Simulation summary

GGA-PBEsol run on Y2GeC in R-3m finished: bulk modulus = 86 GPa
PET-OMAD-S (machine-learned potential) run on ScNb2B6 in P6/mmm finished: bulk modulus = 235 GPa